DFT results

The reaction Hf(NMe2)4 → HfC8H24N4(H)* (in which the surface's O-H bond parts, with what it took from the surface in brackets; Hf(NMe2)4 = tetrakis(dimethylamido)hafnium) at a full inhibitor layer of 1,2-ethanedithiol (bound by ethanedithiol + OH* → C2H5S2* + H2O; 3.3 per nm²), less one molecule per cell, on a-HfO$_{2}$ slab with 6.7 surface OH per nm² (lateral cell area: 1.19 nm²) was studied in rev-vdW-DF2//r²SCAN+rVV10 (remark: not checked against measurements; from a constrained structure, not a true saddle; one patch of a glass that a learned potential made), where its transition-state energy relative to the separated reactants equals -1.08 eV.